crystal; system; method; remark; log10 of the lowest-barrier hop's rate per second (charge +1, H moves among the metals, at 400 °C)
an O vacancy holding one H in amorphous In-Ga oxide (In:Ga = 1:1); mean over sites; HISS + transition-state theory with r²SCAN prefactors; "a learned potential made the glass; not checked against measurements; in r2SCAN it would probably ionise first at some sites; leaves out hops that are too fast for the theory, which lowers the mean"; 0.4